Computed values

1. BaSr3Au4Sn2 in C2: DFT-LDA (remark: doubtful: it includes the strain energy of another functional's geometry) enthalpy of mixing ΔH_mix from the Immm end members Ba2Au2Sn and Sr2Au2Sn 6.507 meV atom⁻¹
2. SrThCl6 in R-3: PBEsol+SOC (remark: doubtful: it includes the strain energy of another functional's geometry) formation energy per atom -2.3 eV per atom
3. Ca3CoC4 in C2/m: DFT-LDA near-Fermi-level density of states (DOS, window half-width ≈ 0.2 eV) 0.306 states/eV per atom
4. CaPd2 in Imma: HSE near-Fermi-level density of states (DOS, window half-width ≈ 0.2 eV) 0.373 states/eV per atom
5. Zr3S5Te in P3m1, uniaxially strained by -1.5% along [11-20]: rVV10 near-Fermi-level density of states (DOS, window half-width ≈ 0.2 eV) 0.239 states/eV per atom, strain energy Es 1.701 meV atom⁻¹, stress along the uniaxial loading direction (positive for tension) -1.462 GPa
6. InSnBi in Cm: HSE near-Fermi-level density of states (DOS, window half-width ≈ 0.4 eV) 0.475 states/eV per atom
7. TaRu2 in Cmmm: r²SCAN volume 15 Å³ per atom
8. Li4Ba2Ca2SbAs3 in Cm: DFT-LDA (remark: doubtful: it includes the strain energy of another functional's geometry) formation energy per atom -1.0 eV per atom
9. CaCo2SiSb in I4mm: rMS-RPBEl (remark: doubtful: it includes the strain energy of another functional's geometry) formation energy per atom -0.4 eV per atom
10. GaAlAs2 in P3m1, (0001) biaxial strain, ε = +1%: GGA-PBEsol strain energy Es 2.079 meV atom⁻¹, average in-plane stress (tensile positive) 1.572 GPa
11. MgPtPdAu in Pmmm: DFT-LDA near-Fermi-level density of states (DOS, window half-width ≈ 0.2 eV) 0.594 states/eV per atom, ⟨vF⟩ 4.773 10⁵ m/s
12. BaCdGa2Al in I-4m2: GGA-PBEsol incompressibility 55 GPa